DFT results

formula; case; functional; remark; separation of the closest atomic planes of layers 1 and 2 (numbered bottom to top) [angstrom]; separation of the closest atomic planes of layers 2 and 3 (numbered bottom to top) [angstrom]; separation of the closest atomic planes of layers 3 and 4 (numbered bottom to top) [angstrom]; separation of the closest atomic planes of layers 4 and 5 (numbered bottom to top) [angstrom]; separation of the closest atomic planes of layers 5 and 6 (numbered bottom to top) [angstrom]
6-layer stack of BN in Ab Bc Ca Bc Ab Bc stacking; stacking sequence read from the bottom up, capital letters denote anions; optB86b-vdW; not checked against measurements; 3.258; 3.249; 3.248; 3.247; 3.255
a 6-layer stack of WS2 in AbA CaC AbA CaC AbA BcB stacking; sites lettered from the bottom, anions in capitals; r²SCAN+rVV10; -; 3.133; 3.121; 3.119; 3.121; 3.132